* hydroxylated monoclinic ZrO2(-111), with 4.5 bridging OH per nm², intact adsorbed BuOH, coverage 0.75 per nm²: r²SCAN on r²SCAN+rVV10 geometries (remark: a bond of the surface opens) change in the vacuum energy level from the adsorbate-free to the adsorbate-covered surface -0.32 eV
* 2H-MoS2, complex formed by Se replacing S and O replacing S, 2H polytype, at the measured lattice, charge 0, C1 symmetry, local vibrational mode: the highest of 4: r²SCAN isotopic shift in harmonic frequency when the defect's ¹⁶O is replaced by ¹⁸O -26.2 cm⁻¹
* Ru in P6_3/mmc, No. 194, interstitial N paired with F sitting off-centre in the Ru vacancy, separated by 4.24 Å, 1 host atom adjacent to both, 5 Ru around F, 5 Ru around N, 96-site supercell: r²SCAN minimum N-Ru distance 1.86 Å
* layer of atomic O on the Ru/Si-terminated CsCl-type RuSi(110) surface, O at a coverage of 9.6 × 10¹⁸ atoms m⁻²: BEEF-vdW on rescaled rev-vdW-DF2 geometries (remark: the same calculation in rev-vdW-DF2 missed its lab check on pure metals; the layer reconstructs the surface, and other reconstructions may be lower; metastable, as a structure with another adatom moved lies lower) E_ads per O atom vs. gas-phase H2O − H2, negative when exothermic -0.14 eV
* Ru(Me-amd)2(CO)2 adsorbed on Al/Ru-terminated RuAl(110), Me-amd: N,N'-dimethylacetamidinate: RPBE//rev-vdW-DF2 (remark: the same calculation in rev-vdW-DF2 missed its lab check; some starts fell apart, so it may be short-lived) E_ads (negative if bound) -0.65 eV, formation energy (reference states: Ru(s), CH4(g), NH3(g), H2O(g), H2(g)) 14.60 eV
* C-type Sc2O3, complex formed by F replacing O and F replacing O, lowest formation energy configuration for each q: r²SCAN (remark: the supercell may bias an open shell's anisotropy; not checked against measurements) minimum dE_f/dε over defect orientations for biaxial tensile strain in the (001) plane, q = -1, E_F at the VBM -117 meV/%, max. slope of formation energy vs. (001) biaxial tensile strain across orientational variants of the defect, q = -1, E_F = VBM -61 meV/%, dE_f/dε for uniaxial stress ∥ [110] (ε > 0 in tension, q = -1, E_F = E_VBM, min. over orientations) -73 meV/%, maximum strain derivative of the defect formation energy over orientations, uniaxial tension along [110], charge state -1, Fermi level at the VBM -17 meV/%
* zinc-blende SiC, complex formed by a vacant Si site and B replacing Si, 3C polytype, charge -1, spin 1, about Cs symmetry, nucleus: C with 1 B at 1.66 Å and 2 Si at 1.88 Å, 3.58 Å from the atom with the most spin: HSE06 (remark: the ground state is unsure; may be spin-contaminated) ¹³C hyperfine A-tensor eigenvalue closest to zero -4.66 MHz, intermediate-magnitude principal value of the ¹³C hyperfine tensor -4.68 MHz, largest-magnitude principal value of the ¹³C hyperfine tensor -67.0 MHz, core-polarization contribution to the ¹³C isotropic hyperfine coupling constant 23.7 MHz
* MgZn3Se4 in P-43m, No. 215, Co at an interstitial site, ordered phase of the alloy: r²SCAN with HSE06 band edges (remark: a lower state may be missing; a further charge may be stable) most positive stable charge state 2 e, minimum stable charge q_min 0.00 e
* an O vacancy near the interface of orthorhombic Hf0.5Zr0.5O2(100) on amorphous Al2O3, 2.8 Å into the orthorhombic Hf0.5Zr0.5O2 from interface 2, at a site bonded to 2 Hf + 2 Zr: HSE06 (remark: one site in one model; this method missed its lab check) vertical charge transition level (+1 → 0, at the charge-+1 geometry) above the valence band edge of orthorhombic Hf0.5Zr0.5O2 4.90 eV, reorganisation energy released in charge state 0 after vertical charge transition from +1 0.99 eV, vertical charge transition level (0 → +1, at the charge-0 geometry) above the valence band edge of orthorhombic Hf0.5Zr0.5O2 2.87 eV, reorganisation energy released in charge state +1 after vertical charge transition from 0 1.04 eV, mass-weighted distortion ΔQ (+1/0) 3.0 amu^½ Å
* amorphous gallium zinc oxide with an atomic Ga:Zn ratio of 5:1, Zn atom (bonded to 4 O at 1.93 to 2.05 Å), defect-free, melt-quenched sample 4: r²SCAN with semicore states (remark: such values missed their lab check; a learned potential made the glass) ⁶⁷Zn C_Q -10.3 MHz
* TiSi growth by thermal ALD from sequential pulses of Ti(C6H6)2 and Si3H8 on Si-terminated TiSi(210) (indexed with b < c < a), doses: 10 Pa for 2 s then 100 Pa for 10 s, with 5 s purges: a mean-field microkinetic model on optB88-vdW//rev-vdW-DF2 (worse than guessing on published processes) (remark: this model missed its lab check; the model has no sink for the precursor's carbon, so any that stays limits growth; no growth of TiSi, with solid SiC favoured; that may be false, as this functional puts deposition too far uphill) net Si atom uptake per ALD cycle at 100 °C 0.00 atoms/nm², net Ti atom uptake per ALD cycle at 100 °C 0.00 atoms/nm², net Si atom uptake per ALD cycle at 200 °C 0.00 atoms/nm², net Ti atom uptake per ALD cycle at 200 °C 0.00 atoms/nm²
* amorphous In-Ga oxide (In:Ga = 1:5), Ga atom (bonded to 4 O; to 5 O without the defect; 2.27 Å from the defect) at an O vacancy (charge +2; the missing O was bonded to 4 Ga; nearest metals Ga at 2.1 Å, Ga at 2.3 Å, Ga at 2.4 Å, Ga at 2.7 Å and Ga at 3.1 Å): r²SCAN (remark: not checked against measurements; a learned potential made the glass; includes a lasting rearrangement of the glass; without the cell's charged background, about 0.2 eV higher per unit of positive charge; with the core hole its sign may differ) initial-state Ga 1s core-level binding energy shift relative to the Ga average in the defect-free film 0.52 eV, defect-induced initial-state shift in the Ga 1s binding energy of the same atom 0.46 eV
* IrCl(CO)3 on Ir(111) with 11.6 preadsorbed Al atoms per nm², supercell area of 1.03 nm²: optB88-vdW//rev-vdW-DF2 (remark: the same calculation in rev-vdW-DF2 missed its lab check on clean surfaces; the surface itself rearranges; an adsorbed state may be short-lived; it may split as it lands; the search may have missed a lower arrangement of the layer) E_ads (negative if bound) -2.05 eV, adsorption energy difference from the bare surface (positive if weaker) 1.18 eV
* alpha-cristobalite SiO2 (101) surface carrying 4.9 × 10¹⁴ single silanols/cm², band of the Si-O stretch of OH bonded to Si (mixed with the motion of the slab's own bonds; 5 modes per cell) at the reacting site after the step O-SiMe3* + Si2Cl6 → O-Si(SiCl3)Cl2* + SiMe3Cl (earlier: SiMe3(NMe2) binds at O-H and loses NMe2 as HNMe2; SiCl3 = trichlorosilyl), 1.6 nm² surface cell: r²SCAN+rVV10 (remark: not checked against measurements; the product may have lower forms) IR intensity per cell with the field normal to the surface 140 km/mol
* monolayer SiGeTe2 in the SnS structure, Si and Te on top, Ge and Te at the bottom, structural relaxation initialized in a polar state: r²SCAN (remark: not checked against measurements; another form is lower than the polar one) VBM relative to the vacuum level above -4.189 eV, conduction band edge E_c relative to the vacuum level on the upper side -3.437 eV
* P3̅m1 HfS2 with Ta at 1.7×10²¹ cm⁻³ on 11.1% of Hf sites, layered bulk, neutral dopants in a periodic supercell, undoped r2SCAN+rVV10 lattice parameters, without SOC: LAK on r²SCAN+rVV10 geometries (remark: not checked against measurements) Ta contribution to the conduction band minimum 31 %, E_c(minority spin) − E_c(majority spin) 0.266 eV